First-principles data

compound  space group  case  functional  volume [Å³/atom]
AuAgSrGe  Cmcm, orthorhombic  -  DFT-r2SCAN  23
Be8Fe4Zr  I4/mmm, tetragonal  -  DFT-r2SCAN  11
Ga3Zr5Ac  P6/mmm, hexagonal  -  DFT-r2SCAN  22
PbSr2BaO  P4/mmm, tetragonal  -  r2SCAN+rVV10  29
gallium antimonate (GaSbO4)  I4_1md, tetragonal  nonmagnetic calculation  DFT-r2SCAN  11
FeNiGe  P63/mmc  -  DFT-r2SCAN  12
Co2Sb2O5  P2_1/c, monoclinic  -  r2SCAN+U+rVV10  15
NbSc2O5  P-1, triclinic  -  DFT-r2SCAN  12
Pt2Au2ZrO5  Pmn21  -  DFT-r2SCAN  13
Fe6MoTi2  P-62m, hexagonal  -  DFT-r2SCAN  13
Y3Gd2CaKO5Cl6  Cm, monoclinic  -  DFT-r2SCAN  23
TiCuBa2N3  Pmma, orthorhombic  -  DFT-r2SCAN  19
Cu2FeHf  P1, triclinic  -  DFT-r2SCAN  14
hexagonal Bi2Ge2Te5  -  -  r2SCAN+D4  31
Ir4B  R-3m  -  DFT-r2SCAN  13
Mo2Nb2BaK3O12  Fdd2, orthorhombic  -  DFT-PBEsol  13